{"formula": "monoclinic zirconium oxide", "sg": "P21/c", "case": "palladium atom occupying a zirconium lattice site, net spin 1 μB at charge +1 and 0 μB at charge 0", "xc": "DFT-HSE06", "remark": "the same atoms are lower as another defect; the host itself traps this carrier about as well", "transition level above valence band (+1/0) [eV]": 0.65, "transition level below conduction band (+1/0) [eV]": 4.64}
{"formula": "ordered Hf0.5Zr0.5O2", "sg": "P-1", "case": "platinum atom occupying a zirconium lattice site, an ordered alloy", "xc": "DD-RSH-CAM", "remark": "spin-orbit coupling matters here, and is left out; less sure for a partly filled d or f shell; the carriers may be the host's own; a charge may not be stable", "transition level above valence band (+2/+1) [eV]": 1.15, "transition level below conduction band (+2/+1) [eV]": 5.38}
{"formula": "amorphous In-Ga-Zn oxide (In:Ga:Zn = 5:1:6)", "case": "In atom (bonded to 5 O; 3.73 Å from the defect) at an O vacancy holding two H (charge +2; as one H on metal and a hydroxyl; the missing O was bonded to 4 Zn; nearest metals Zn at 1.9 Å, Zn at 1.9 Å, Zn at 2.0 Å, Zn at 2.0 Å and Ga at 3.6 Å)", "xc": "HSE06 on r²SCAN geometries", "remark": "such values missed their lab check, which had only other elements; a learned potential made the glass", "quadrupole coupling C_Q of ¹¹⁵In [MHz]": -272}
{"formula": "indium gallium zinc oxide", "sg": "P2/m", "case": "defect pair of a native oxygen interstitial and a native oxygen interstitial, with its cations ordered, net spin 0 μB at charge +2 and 1 μB at charge +1, in a metastable form at charge +2", "xc": "HISS", "remark": "a lower electronic state was found; one charge is never the lowest (negative U); the pair isn't bound at some charges; from an extrapolated curve; such values missed their lab check", "relaxation energy (charge +1, from the geometry of charge +2) [eV]": 4.76}
{"formula": "silicon and cerium co-doped ZrO2, monoclinic P21/c polymorph, 3.12% and 3.12% of cation sites respectively", "case": "stress-free, one quasi-random Zr30SiCeO64 cell", "xc": "DFT (LDA)", "remark": "not checked against measurements", "mean optical permittivity": 5.28}
{"formula": "Si dangling bond (backed by three O) near the interface of SiO2 on Si(001) under 1.5% biaxial compression", "case": "3.6 Å into the amorphous SiO2 from interface 2, total charge 0, reaction: Si• + H2 → Si-H + H", "xc": "LC-ωPBE", "remark": "one path at one site in one model; an end point may not be fully relaxed; the same calculation in HSE06 missed its lab check", "forward barrier [eV]": 0.52, "reverse barrier [eV]": 0.28, "reaction energy (final less initial state) [eV]": 0.25}
{"formula": "I transfer from adsorbed MoOI2 to the Mo/Si-terminated tetragonal MoSi2(110) surface to give MoOI* and I*", "xc": "RPBE//rev-vdW-DF2", "remark": "the saddle has no imaginary mode on a rigid slab", "activation barrier from the adsorbed reactant [eV]": 0.38}
{"formula": "bare GaN(10-10)", "case": "band of the antisymmetric Ga-N stretch of N bonded to three Ga and Hf (the 2nd highest in wavenumber of 3 such; 2 modes per cell) at the reacting site after the step Hf(NMe2)4 → Hf(NMe2)3* + NMe2*, 1.0 nm² cell", "xc": "rev-vdW-DF2", "remark": "the product may have lower forms", "mean length of the stretching bonds [Å]": 1.991}
{"formula": "V_N–F complex near the Si3N4/polar Al0.25Ga0.75N interface", "case": "1.2 Å into the amorphous Si3N4 from interface 1, the metal face, (0001), of Al0.25Ga0.75N against Si3N4", "xc": "TASK", "remark": "one site in one model; shallow levels aren't counted", "stable charge with the Fermi level at the VBM of Al0.25Ga0.75N [e]": 2, "stable charge with the Fermi level at the CBM of Al0.25Ga0.75N [e]": 0.00}
{"formula": "bare Al(111)", "case": "reaction Et* → CH2=CH2* + H* (ligand's decomposition on a metal; following C2H6 → Et* + H), 1.10 nm² cell", "xc": "rev-vdW-DF2//r²SCAN+rVV10", "activation barrier [eV]": 1.45, "reverse barrier [eV]": 0.27}
{"formula": "amorphous indium gallium zinc oxide with an atomic ratio of In:Ga:Zn = 3:1:2", "case": "O atom (bonded to 2 In and 2 Zn; 3.08 Å from the defect) at interstitial H (charge -1; as H on metal; nearest metals Zn at 1.7 Å, In at 1.9 Å, In at 2.2 Å, In at 2.8 Å and In at 3.2 Å)", "xc": "DFT-r2SCAN", "remark": "such values missed their lab check; a learned potential made the glass; usually not the lowest form at this charge", "quadrupole coupling C_Q of ¹⁷O [MHz]": 1.75, "field-gradient asymmetry η": 0.31}
{"formula": "elemental silicon", "sg": "Fd-3m", "case": "interstitial Ru at the full screw dislocation core, Burgers vector 1/2⟨110⟩, line along ⟨110⟩, core structure: glide set, reconstructed with a double period, one defect per 15.4 Å of line", "xc": "DFT-r2SCAN", "remark": "this method missed its lab check", "binding energy to the dislocation (positive if they attract, Fermi level 0.21 eV above the valence band) [eV]": 0.97, "binding energy to the dislocation (positive if they attract, Fermi level 0.57 eV above the valence band) [eV]": 0.97}